First-principles data

NaLiCl2 in P4/mmm by rSCAN (remark: doubtful: it includes the strain energy of another functional's geometry) → energy of mixing ΔE_mix (reference states: LiCl and NaCl, both in space group Fm-3m) 35.87 meV per atom
NaLi3Cl4 in Pm-3m by PBE → energy of mixing ΔE_mix (reference states: LiCl and NaCl, both in space group Fm-3m) 32.54 meV per atom
Na3LiCl4 in Pm-3m by PBE+D4 (remark: doubtful: the cell and its end members may not have kept one structure) → energy of mixing ΔE_mix (reference states: LiCl and NaCl, both in space group Fm-3m) 26.54 meV per atom